{"compound": "HgZn₇Hf₈F₄₈ (mercury zinc hafnium fluoride)", "space_group": "R3̄", "method": "PBE0", "formation energy per atom [eV/atom]": -3.4}
{"compound": "Rb₃Bi₂I₆Br₃", "space_group": "P2₁/c", "system": "(110) surface plane", "method": "r²SCAN+rVV10", "surface energy γ [J/m2]": 0.2}